Calculated properties

formula	case	theory	remark	incident electron energy at maximum ionization cross section [eV]
gaseous InO2	name: indium dioxide	binary-encounter-Bethe (BEB) theory on G0W0 levels//ωB97X-D3(BJ)	not checked against measurements	92
gaseous GeH(OH)2	name: hydridodihydroxogermanium	binary-encounter-Bethe (BEB) theory on G0W0 levels//ωB97X-D3(BJ)	not checked against measurements	80
gaseous SiHF2I	name: difluoroiodosilane	binary-encounter-Bethe (BEB) theory on G0W0 levels//ωB97X-D3(BJ)	not checked against measurements	74
gaseous CH2=CMeCOOMe	name: methyl methacrylate	binary-encounter-Bethe (BEB) theory on G0W0 levels//ωB97X-D3(BJ)	not checked against measurements	81